Simulation summary

monoclinic In₂GaAlO₆ (indium gallium aluminum oxide) (Cm) by PBEsol => ρ_calc 6.266 g/cm3, ⟨d_NN⟩ 1.946 Å, lattice constant a 11.22 Å, lattice constant b 3.099 Å, cell length c 6.644 Å, lattice parameter β (conventional cell) 104.3 degrees
CsCl-type MnHg (Pm-3m) by r2SCAN (remark: doubtful: it includes the strain energy of another functional's geometry) => formation energy from the elements 0.03 eV/atom [measured: formation enthalpy -1 kcal/mol]